Simulation summary

At the G₀W₀@r2SCAN level, rock salt lanthanum monoselenide (Fm-3m, cubic) (start: r²SCAN) shows a Fermi-level renormalisation factor Z from single-shot GW on r²SCAN of 0.68, a quasiparticle band narrowing at the Fermi energy (G₀W₀ on top of r²SCAN) of -50 % and an occupied band width W_occ (G0W0 starting from r²SCAN) of 2.10 eV.